{"compound": "PdAg3 (100) surface", "space_group": "I4/mmm, #139", "system": "film thickness 10.3 Å", "method": "PBE", "density of states within about 0.2 eV of the Fermi level [states/eV per atom]": 0.289}
{"compound": "Pd2Pt4Ge3", "space_group": "Amm2", "system": "(010) surface, 17.3 Å film", "method": "PBE", "remark": "doubtful: the k-mesh, or the interpolation on it, may be too coarse", "density of states within about 0.2 eV of the Fermi level [states/eV per atom]": 0.279}
{"compound": "Th2Al", "system": "(101)-oriented film, ~9 Å thick, outermost Al replaced by Ga", "method": "PBEsol", "density of states within about 0.2 eV of the Fermi level [states/eV per atom]": 1.188}
{"compound": "TaNb3V2C6 (100) surface", "space_group": "C2/m, #12", "system": "film thickness 13.8 Å", "method": "r2SCAN", "density of states within about 0.2 eV of the Fermi level [states/eV per atom]": 0.426}
{"compound": "TaNbN2 (10-10) surface", "space_group": "P-3m1, #164", "system": "film thickness 10.1 Å", "method": "PBEsol", "density of states within about 0.2 eV of the Fermi level [states/eV per atom]": 0.357}
{"compound": "alpha-tungsten diphosphide (110) surface", "system": "film thickness 5.8 Å", "method": "PBEsol", "density of states within about 0.2 eV of the Fermi level [states/eV per atom]": 0.529}
{"compound": "Hf3ZrN4 (100) surface", "space_group": "Imm2, #44", "system": "film thickness 6.2 Å", "method": "PBE", "density of states within about 0.2 eV of the Fermi level [states/eV per atom]": 0.610}
{"compound": "molybdenum diphosphide (100) surface", "space_group": "C2/m, #12", "system": "film thickness 3.7 Å", "method": "PBE", "density of states within about 0.2 eV of the Fermi level [states/eV per atom]": 0.641}
{"compound": "Ag2CuAl2", "space_group": "Immm", "method": "PW91", "density of states within about 0.2 eV of the Fermi level [states/eV per atom]": 0.294}
{"compound": "PdNiSi2 (100) surface", "space_group": "Pmn2_1, #31", "system": "film thickness 10.2 Å", "method": "LDA", "density of states within about 0.2 eV of the Fermi level [states/eV per atom]": 0.378}
{"compound": "alpha-diniobium carbide (100) surface", "space_group": "Pnma, #62", "system": "film thickness 10.9 Å", "method": "PBEsol", "density of states within about 0.2 eV of the Fermi level [states/eV per atom]": 0.726}
{"compound": "Pd2GaSb", "space_group": "Pmn21", "system": "(100) surface, 5.6 Å film", "method": "r2SCAN", "density of states within about 0.2 eV of the Fermi level [states/eV per atom]": 0.541}
{"compound": "InAl3", "space_group": "P6_3/mmc, #194", "method": "PBE", "remark": "doubtful", "density of states within about 0.2 eV of the Fermi level [states/eV per atom]": 0.385}
{"compound": "AlB2", "space_group": "P6/mmm", "method": "RPBE", "density of states within about 0.2 eV of the Fermi level [states/eV per atom]": 0.123}
{"compound": "vanadium dioxide", "system": "(100)-oriented film, ~11 Å thick, outermost O replaced by Se", "method": "PBEsol", "density of states within about 0.2 eV of the Fermi level [states/eV per atom]": 0.460, "spin polarisation near the Fermi level [%]": 81.98, "largest spin moment on one atom [μB]": 1.007}
{"compound": "TiTaAl4", "space_group": "P2/m", "system": "(100) surface, 18.1 Å film", "method": "LDA", "density of states within about 0.2 eV of the Fermi level [states/eV per atom]": 0.440}